Calculated properties

| compound | space group | system | theory | remark | result |
|---|---|---|---|---|---|
| (100)-oriented Hf2Ti2BiSb surface | I4mm | thickness t = 5.9 Å | r2SCAN | doubtful: the cells may differ in a second way, such as a distortion that only some of them made, so their differences needn't come from the stated change | electron work function 3.90 eV |
| Fe4PtNi3 | P4/mmm | neutral Ni-on-Fe antisite, 32-atom cell, from the pure elements | r2SCAN | - | E_f 0.06 eV |
| BeGaSiN3 | Cc | - | r2SCAN | - | density 4.425 g cm⁻³; mean nearest-neighbour (NN) spacing 1.772 Å; lattice parameter a 8.939 Å; b 5.158 Å; lattice constant c 5.669 Å; β (conventional cell) 121.3 ° |
| CdZnSeTe | R3m | neutral Cd interstitial, 28-atom cell, from the pure elements | r2SCAN | - | E_f 1.28 eV |
| SiAs | - | neutral Si vacancy defect (site 2 of 3) in a sheet, 36 atoms per supercell | PBEsol | - | conduction band minimum below the vacuum level 4.75 eV |
| ZrTiN | C2/m | neutral N self-interstitial, 36 atoms per supercell | r2SCAN | - | displacement d_max of the most displaced host atom 0.130 Å |
| D023 ZrAl3 | I4/mmm | (100) surface, 8.0 Å film | r2SCAN | - | surface energy 1.82 J/m^2 |
| LuMoO4 | C2/c | - | HSE06 | - | max. atomic spin moment m_s 0.566 μB |
| MgLaSi2 | I4_1/amd | - | r2SCAN | - | density of states N(E) averaged over approximately E_F ± 0.4 eV 0.240 states/eV per atom |
| Mn2GeI6 | P-31m | - | rVV10 | not the ground state | min. optical phonon freq. at Γ (imag. as negative) 45.76 1/cm |
| ordered MgS0.5Se0.5 | Pmn2_1 | - | HSE06 | - | ΔE_f -1.48 eV/atom |
| CsO3Cl | R3m | (11-20) surface, 9.5 Å film | r2SCAN+rVV10 | - | ionization energy 6.65 eV |
| scheelite-type ZrSiO4 | - | Ru at the Zr position, 1/4 substitution | evGW@r2SCAN | - | calculated highest occupied to lowest unoccupied eigenvalue gap 2.483 eV |
| ordered Hf0.5Ti1.5CN | P4mm | - | r2SCAN+SOC | - | density of states N(E) averaged over approximately E_F ± 0.2 eV 0.269 states/eV per atom |
| Fe3Co5Pd2 | P3m1 | - | SevenNet-0 (machine-learned potential) | - | stiffness matrix element C44 3.59 GPa; Poisson's ratio (Hill) 0.429 |
| RuPSe | P2_1/c | - | r2SCAN+D3(BJ)-ATM | - | calculated E_g^dir 0.985 eV |
| (001)-oriented Ni6Cu5Al surface | Immm | thickness t = 5.3 Å | r2SCAN | - | density of states N(E) averaged over approximately E_F ± 0.2 eV 1.019 states/eV per atom |
| Ge2Si | I4_1/amd | - | r2SCAN | - | lattice parameter a 3.952 Å; lattice constant c 16.73 Å |
| (001)-oriented Ti2Pd5 surface | C2/c | thickness t = 7.1 Å | r2SCAN | - | mean nearest-neighbour (NN) spacing 2.478 Å; z_max − z_min of the slab's atomic positions 5.988 Å; minimum interatomic distance 2.394 Å |
| Cd6Te4SSe | Cm | - | LDA | - | hole effective mass (harmonic mean over directions) 0.132 m_e |
| ordered Co3Si1.5Ge0.5 | Cm | - | MACE-MPA-0 (machine-learned potential) | - | Hill shear modulus 79.80 GPa; polycrystalline Young's modulus (Hill) 210.9 GPa; highest Γ-point phonon frequency of the simulation cell 377.2 1/cm; alloy formation enthalpy from the P-3m1 parent compounds Co3Si2 and Co3Ge2 5.640 meV atom⁻¹; Poisson's ratio (Hill) 0.321; polycrystalline longitudinal elastic wave velocity v_l 6.529 km s⁻¹ |
| (100)-oriented MnCo surface | Pmma | thickness t = 5.8 Å | LDA | doubtful | density of states N(E) averaged over approximately E_F ± 0.2 eV 1.462 states/eV per atom; spin polarisation in the vicinity of the Fermi level -0.27 %; max. atomic spin moment m_s 0.976 μB |
| Fe2CoNiPt2 | Amm2 | - | GAM | doubtful: it includes the strain energy of another functional's geometry | alloy formation enthalpy from the P63/mmc parent compounds FeCoPt and FeNiPt -1.554 meV atom⁻¹ |
| (10-10)-oriented Sr6Pt2Pd surface | P-31m | thickness t = 12.7 Å | HSE06 | doubtful: it includes the strain energy of another functional's geometry | surface energy 0.60 J/m^2 |